Calculated properties

formula & method & remark & result \\
\hline
SiH$_2$/Ru(10-11) & RPBE//rev-vdW-DF2 & the same calculation in rev-vdW-DF2 missed its lab check; some starts fell apart, so it may be short-lived & formation energy referenced to gas-phase SiH$_4$ and H$_2$ -1.68 eV \\
Mo(CH3NCH2) adsorbed on Mo(110) & rev-vdW-DF2 & this method missed its lab check & E$_f$ (vs. Mo(s), CH$_4$(g), NH$_3$(g), H$_2$(g)) 1.72 eV \\